Simulation summary

Within DFT (r2SCAN), a substitutional Fe impurity at the Mo site in wolframite-type magnesium molybdate (P2/c) (substitution level 1/4) (remark: doubtful) is found to have an energy of substitution of 6.43 eV.
Within r²SCAN+D3(BJ), BaRh2F12 (P-1) is found to have an atomic volume of 13.7 Å³ per atom.
a Mg2Sc2Co(001) slab (I4/mmm) (10.0 Å thin film) was studied in DFT (r2SCAN), where its surface energy per unit area equals 0.84 J/m2.
Within r²SCAN+SOC, a substitutional Sb impurity at the P site (8-fold site) in La2ScRh4P3 (P-4m2) (substitution level 1/12) is found to have an energy of substitution of 0.49 eV.
an Y5GeTe4(001) slab (I4/m) (6.0 Å thin film) was studied in DFT (r2SCAN), where its mean nearest-neighbor separation equals 2.946 Å, its film thickness measured between the outermost atomic centers equals 3.703 Å and its minimum distance between any two atoms equals 2.797 Å.
Within DFT (LDA), a LaPtBN(100) slab (P4/nmm) (9.5 Å thin film) is found to have a work function Φ of 3.45 eV.
Within BEEF-vdW, NiC2N2SeS (Cm) is found to have a total magnetic moment per atom of 0.29 μB/atom.
Within DFT (LDA), Rh substituting for Ag in L12 Pt3Ag (Pm-3m) (1 in 8) is found to have an average DOS within approximately ±0.4 eV of the Fermi level of 1.037 states/eV per atom.
Within DFT (LDA), a substitutional As impurity at the Au site in Hf4AuGeN2 (P-6m2) (substitution level 1/4) is found to have an average DOS within approximately ±0.4 eV of the Fermi level of 0.392 states/eV per atom.
Sc substituting for Al (6-fold site) in Pt2Al3 (P-3m1) (1 in 18) was studied in DFT-PBEsol, where its energy of substitution equals 0.11 eV.
In substituting for Cu in chalcopyrite CuBSe2 (I-42d) (1 in 10) was studied in hybrid DFT (HSE06) (remark: doubtful: it includes the strain energy of another functional's geometry), where its energy of substitution equals 2.90 eV.
A (100) slab of SrMgAg5 (slab thickness of about 7 Å) was studied in BLYP (remark: doubtful), where its average DOS within approximately ±0.2 eV of the Fermi level equals 0.350 states/eV per atom.